Calculations on ordered ZrHf2Se0.5S0.5 (Amm2) with DFT-PBEsol yield a cell volume per atom of 19.0 A^3/atom. Calculations on a (11-20)-oriented SrHfSb2 surface (R-3m) (4.2 Å film) with DFT-PBEsol yield an E_vac − E_CBM of 3.45 eV. With PET-MAD-S 1.6 (machine-learned potential), we obtain for rubidium ozonide (P2_1/c) a cell volume per atom of 17.4 A^3/atom. Calculations on CoPt2Ni3 (Cm) with DFT (r2SCAN) yield an E_f of -0.07 eV/atom. Calculations on Mg2Pd5Au5 (C2/m) with DFT (r2SCAN) yield an a-axis length of 12.04 Å, a cell parameter along the b axis of 4.028 Å, a c of 8.912 Å, a crystal density of 13.42 g/cm3, an average nearest-neighbor distance of 2.807 Å and a lattice parameter β (conventional cell) of 116.3 degrees. With hybrid DFT (HSE06), we obtain for a (100)-oriented La5In3 surface (I4/mcm) (12.7 Å film) a work function φ of 3.29 eV. With EAM (force field), we obtain for a (11-20)-oriented TiW6 surface (R-3) (17.6 Å film) a surface formation energy of 3.08 J/m2. With hybrid DFT (HSE06), we obtain for Si_As (site 1 of 3) in In3Ga2AlAs6 (P1) (1 in 18) a substitution energy of 1.97 eV. Calculations on Sc_Hf (site 2 of 3) in Hf3TaAl2C2 (P3m1) (1 in 12) with MS-PBEl (remark: doubtful: it includes the strain energy of another functional's geometry) yield a substitution energy of 0.57 eV. With DFT (r2SCAN), we obtain for RuPt5 (P4/mmm) a density of states N(E) averaged over approximately EF ± 0.2 eV of 1.327 states/eV per atom. Calculations on lithium hexafluorotitanate (P-31m) with DFT-PBEsol yield a static εr of 10.5. With DFT (r2SCAN), we obtain for S_P in ordered ZnSnP0.5As1.5 (C2) (1 in 4) an a-axis length of 13.09 Å, a cell parameter along the b axis of 5.833 Å, a c of 5.831 Å, a mean dopant–neighbour distance over the 4 closest atoms of 2.541 Å and a volumetric strain based on volume per atom of 1.008 %. Calculations on neutral H_i in FeIr7 (Fm-3m) (32-atom cell) with DFT-PBEsol yield a density of states N(E) averaged over approximately EF ± 0.4 eV of 0.929 states/eV per atom, a net magnetic moment of the simulation cell (spin only) of 0.014 μB and a maximum site-projected spin moment of 2.635 μB. With DFT-PBEsol, we obtain for a (10-10)-oriented Sc3AgIn2 surface (P-3m1) (4.3 Å film) a surface formation energy of 1.33 J/m2. Calculations on a (110)-oriented CsCl-type thorium monoantimonide surface (16.2 Å film) with hybrid DFT (HSE06) (remark: doubtful: it includes the strain energy of another functional's geometry) yield a surface formation energy of 0.78 J/m2. Calculations on neutral He_i in La2Pd3Zn4Al (P-4m2) (30-atom cell, from the pure elements) with DFT (r2SCAN) yield a defect formation enthalpy ΔHf of 1.77 eV.